{"formula": "Cr3Rh4", "sg": "I4/mmm, No. 139", "case": "(100) surface plane, 6.6 Å thin film", "xc": "PBEsol", "remark": "doubtful", "surface energy per unit area [J/m^2]": 2.79}
{"formula": "Ca3Pt4Ga2", "sg": "C2/m, No. 12", "xc": "HSE06", "remark": "doubtful: it includes the strain energy of another functional's geometry", "ΔE_f [eV atom⁻¹]": -0.98}
{"formula": "In2AlSb3", "sg": "Pmmn, No. 59", "xc": "PBEsol", "cell parameter a [Å]": 5.009, "b [Å]": 5.856, "c [Å]": 10.52}
{"formula": "Hf3PdNiSi3", "sg": "Amm2, No. 38", "case": "neutral Hf vacancy defect (next to 6 Hf, 4 Ni and 5 Si), relative to the pure elements, supercell of 48 atoms", "xc": "TM", "remark": "doubtful: it includes the strain energy of another functional's geometry", "formation energy E_f [eV]": 4.43}
{"formula": "MnAsSe4", "sg": "C2/m, No. 12", "case": "ultrathin sheet, thickness of 2 layers", "xc": "LDA", "electronic DOS in a window of about ±0.2 eV centered on the Fermi energy [states/eV per atom]": 0.402, "degree of spin polarisation around E_F [%]": 12.45, "max. atomic spin moment m_s [μ_B]": 2.640}
{"formula": "La5Ag3", "sg": "P4/mmm", "case": "(110) surface, 13.3 Å film", "xc": "HSEsol", "work function Φ [eV]": 2.86}
{"formula": "LaCo2Pt2Si", "sg": "Cmmm", "xc": "LDA", "remark": "doubtful: it includes the strain energy of another functional's geometry", "enthalpy of mixing ΔH_mix from the Cmmm end members LaPt4Si and LaCo4Si [meV per atom]": -85.09}
{"formula": "modified-fluorite RuO2", "case": "N on the O site, 1 out of 32", "xc": "PBEsol", "electronic DOS in a window of about ±0.4 eV centered on the Fermi energy [states/eV per atom]": 0.561}
{"formula": "Sr3Pd4Sn7", "sg": "P-1, No. 2", "xc": "rMS-RPBEl", "electronic DOS in a window of about ±0.4 eV centered on the Fermi energy [states/eV per atom]": 0.442}
{"formula": "Y3O4Br", "sg": "Cmcm, No. 63", "case": "S on the Br site, 1 out of 4", "xc": "PBEsol", "total spin moment m_s of the cell [μ_B]": 1, "max. atomic spin moment m_s [μ_B]": 0.695}
{"formula": "BaAu3Bi3", "sg": "P6_3/m, No. 176", "case": "(0001) surface plane, 12.0 Å thin film", "xc": "WC", "electronic DOS in a window of about ±0.2 eV centered on the Fermi energy [states/eV per atom]": 0.259}
{"formula": "TiGeN2O", "sg": "Cc, No. 9", "case": "(010) surface plane, 12.0 Å thin film", "xc": "TM", "calculated VBM–CBM gap [eV]": 1.98}
{"formula": "Ca2LuSbO6", "sg": "R-3, No. 148", "xc": "DD-r2SCANH", "calculated widest gap in the density of states around E_F [eV]": 6.934, "calculated electronic gap between occupied and empty levels [eV]": 6.934}
{"formula": "Mo5Pt4", "sg": "I4/mmm, No. 139", "case": "neutral Mo vacancy defect (next to 6 Mo and 6 Pt), 27-atom supercell, Mo-rich conditions", "xc": "HSE06", "remark": "doubtful: it includes the strain energy of another functional's geometry", "formation energy E_f [eV]": 2.35}
{"formula": "Sr4Mg3Al", "sg": "P4/mmm, No. 123", "case": "neutral Mg vacancy defect (8-fold site), relative to the pure elements, supercell of 32 atoms", "xc": "r2SCAN+SOC", "remark": "doubtful: it includes the strain energy of another functional's geometry", "formation energy E_f [eV]": 0.55}
{"formula": "SrPtSb", "sg": "P-6m2, No. 187", "xc": "PBEsol", "mean atomic volume [A^3/atom]": 26.0}